DFT results

PET-OMAD-S (machine-learned potential) run on MoP2 (Cmc21), +1.5% uniaxial strain along [100] finished: E_strain = 1.998 meV/atom, stress along the uniaxial loading direction (positive for tension) = 2.981 GPa
MACE-MPA-0 (machine-learned potential) run on Co3BSn (Pm-3m), +2.25% shear strain between [001] and [110] finished: E_strain = 1.099 meV/atom, τ_shear = 1.348 GPa
PET-MAD-S 1.6 (machine-learned potential) run on Y2Ga2Se (R-3m), -3% biaxial strain in the (0001) plane finished: E_strain = 22.19 meV/atom, ⟨σ∥⟩ (tension positive) = -5.379 GPa
PET-OMAD-S (machine-learned potential) run on In4Al2P5As (P3m1), -0.8% biaxial strain in the (0001) plane finished: E_strain = 1.397 meV/atom, ⟨σ∥⟩ (tension positive) = -1.154 GPa
MACE-MPA-0 (machine-learned potential) run on NbV5 (P-3m1), +2% uniaxial strain along [0001] finished: E_strain = 1.279 meV/atom, stress along the uniaxial loading direction (positive for tension) = 1.555 GPa
SevenNet-l3i5 (machine-learned potential) run on ordered Hf0.25Zr0.25Ti0.5Si2 (Pm), +1.6% biaxial strain in the (100) plane, other dimensions held finished: E_strain = 7.194 meV/atom, ⟨σ∥⟩ (tension positive) = 4.474 GPa
PBEsol run on delafossite CuInO2 (R-3m), -1.5% uniaxial strain along [1-100], other dimensions held finished: E_strain = 1.984 meV/atom, stress along the uniaxial loading direction (positive for tension) = -2.732 GPa
PBEsol run on Pb3STeSe (C2/m), -2.4% biaxial strain in the (100) plane finished: E_strain = 7.134 meV/atom, ⟨σ∥⟩ (tension positive) = -1.621 GPa
MACE-MPA-0 (machine-learned potential) run on Hf4N3 (R-3m), -1.5% biaxial strain in the (0001) plane finished: E_strain = 7.997 meV/atom, ⟨σ∥⟩ (tension positive) = -6.518 GPa
PBEsol run on MnSn2 (I4/mcm), +2.4% uniaxial strain along [001], other dimensions held finished: E_strain = 6.011 meV/atom, stress along the uniaxial loading direction (positive for tension) = 4.140 GPa
MACE-MPA-0+D3(BJ) (machine-learned potential) run on ordered Sn0.5Ge0.5S0.5Se1.5 (P21/m), +3% biaxial strain in the (100) plane finished: E_strain = 15.18 meV/atom, ⟨σ∥⟩ (tension positive) = 3.265 GPa
MACE-MPA-0 (machine-learned potential) run on U4Te3O4 (I4/mmm), +4.5% uniaxial strain along [001], other dimensions held finished: E_strain = 5.959 meV/atom, stress along the uniaxial loading direction (positive for tension) = -0.891 GPa
PET-MAD-S 1.6+D3(BJ) (machine-learned potential) run on LuTaO4 (Cmc21), +1% uniaxial strain along [001] finished: E_strain = 0.823 meV/atom, stress along the uniaxial loading direction (positive for tension) = 2.056 GPa
WC run on MgZn2O3 (P-3m1), +1.6% biaxial strain in the (0001) plane finished: E_strain = 4.796 meV/atom, ⟨σ∥⟩ (tension positive) = 5.299 GPa
SevenNet-l3i5 (machine-learned potential) run on Nb2V2PdIn (Cmm2), -0.8% uniaxial strain along [010] (remark: doubtful: it relaxed to a cell whose proportions differ from the given one's by over 8%) finished: E_strain = 0.312 meV/atom, stress along the uniaxial loading direction (positive for tension) = -0.756 GPa
MACE-MPA-0 (machine-learned potential) run on Nb4W2CoNi (R-3m), +1% biaxial strain in the (0001) plane finished: E_strain = 2.880 meV/atom, ⟨σ∥⟩ (tension positive) = 2.885 GPa
Stillinger-Weber (force field) run on Cd3Zn4SSe6 (Cm), -0.75% uniaxial strain along [010] finished: E_strain = 0.387 meV/atom, stress along the uniaxial loading direction (positive for tension) = -0.692 GPa
PET-OMat-S (machine-learned potential) run on ScAgSe2 (P-3m1), +2.25% biaxial strain in the (10-10) plane, other dimensions held finished: E_strain = 8.968 meV/atom, ⟨σ∥⟩ (tension positive) = 2.745 GPa
PET-OMat-S (machine-learned potential) run on Ni2Ge (P-62m), +2% biaxial strain in the (0001) plane finished: E_strain = 5.113 meV/atom, ⟨σ∥⟩ (tension positive) = 3.648 GPa
r²SCAN run on ordered HgS0.25Se0.25Te0.5 (I-4), +2.4% biaxial strain in the (100) plane, other dimensions held finished: E_strain = 10.16 meV/atom, ⟨σ∥⟩ (tension positive) = 2.081 GPa
PET-OMat-S (machine-learned potential) run on TaSSe, free-standing 2D crystal, +3% uniaxial strain along a shortest lattice vector, other dimensions held finished: E_strain = 7.703 meV/atom, uniaxial stress (tension positive) = 2.430 N/m
r²SCAN run on Sc2Te3 (Fddd), +1% biaxial strain in the (100) plane finished: E_strain = 1.407 meV/atom, ⟨σ∥⟩ (tension positive) = 0.776 GPa
PET-OMat-S (machine-learned potential) run on CaLaPt2Ni6B2 (P6/mmm), -1% biaxial strain in the (0001) plane finished: E_strain = 2.289 meV/atom, ⟨σ∥⟩ (tension positive) = -2.666 GPa
PBEsol run on Au2AgIn2Sn (R3m), -3.6% biaxial strain in the (0001) plane (remark: doubtful) finished: E_strain = 14.94 meV/atom
PET-OMat-S (machine-learned potential) run on post-perovskite Fe2O3, +2.4% biaxial strain in the (010) plane, other dimensions held finished: E_strain = 14.31 meV/atom, ⟨σ∥⟩ (tension positive) = 9.136 GPa
PBEsol run on SiO2 (P6222), +1.6% uniaxial strain along [0001] finished: E_strain = 1.107 meV/atom, stress along the uniaxial loading direction (positive for tension) = 1.645 GPa
r²SCAN run on NaLaTi2O6 (P4/mmm), -2% biaxial strain in the (100) plane finished: E_strain = 13.04 meV/atom, ⟨σ∥⟩ (tension positive) = -8.982 GPa
PET-OMAD-S (machine-learned potential) run on ZrMo2SiC4 (P3m1), -0.5% biaxial strain in the (11-20) plane finished: E_strain = 0.591 meV/atom, ⟨σ∥⟩ (tension positive) = -1.438 GPa
PET-OMat-S (machine-learned potential) run on InYAl2N4 (P3m1), -3% biaxial strain in the (0001) plane finished: E_strain = 20.20 meV/atom, ⟨σ∥⟩ (tension positive) = -8.305 GPa
PET-OMAD-S+D3(BJ) (machine-learned potential) run on InGa6N7 (R3m), -1% uniaxial strain along [1-100] finished: E_strain = 0.851 meV/atom, stress along the uniaxial loading direction (positive for tension) = -2.344 GPa
PET-MAD-S 1.6 (machine-learned potential) run on Nb7Mo (P4/mmm), +1.5% biaxial strain in the (110) plane, other dimensions held finished: E_strain = 5.795 meV/atom, ⟨σ∥⟩ (tension positive) = 3.493 GPa
PBEsol run on BaCoO2 (Cmme), +1.5% biaxial strain in the (010) plane (remark: doubtful) finished: E_strain = 3.633 meV/atom